Computed values

## CsF$_6$HfLi in #149
SevenNet-0 (machine-learned potential) results
elastic constant C$_{44}$: 9.34 GPa
polycrystalline Poisson's ratio ν (Hill average): 0.308
polycrystalline longitudinal sound velocity: 2.839 km/s
S-wave velocity of the polycrystalline material: 1.496 km/s
Debye temperature (elastic): 185.5 K

## CsH$_2$I$_4$K in #97, at 1.5 GPa
HSE06 results
lowest Γ-point phonon frequency excluding acoustic modes (imaginary reported as negative): 17.03 cm⁻¹

## CaO$_6$Pb$_2$Sr in #26
GGA-PBEsol results
lowest Γ-point phonon frequency excluding acoustic modes (imaginary reported as negative): 41.94 cm⁻¹

## AuGaV in #189
HSE06 results
remark: not the ground state
net magnetization: 0.88 Bohr magnetons per atom

## VFeCoGa in F-43m, +1.6% biaxial strain in the (001) plane
GGA-PBEsol results
lowest Γ-point phonon frequency excluding acoustic modes (imaginary reported as negative): 197.4 cm⁻¹

## LiNi7 in Fm-3m
r²SCAN results
N(E) within ~0.2 eV of E$_F$: 0.880 states/eV per atom
spin polarisation of the electronic states near the Fermi level: -68.98 %
largest atomic spin magnetic moment: 0.716 μ_B

## ScRhCu4 in F-43m
PET-OMAD-S (machine-learned potential) results
compression modulus: 156 GPa

## O$_4$SiW in #109
MACE-MPA-0 (machine-learned potential) results
V/N: 10.2 Å3/atom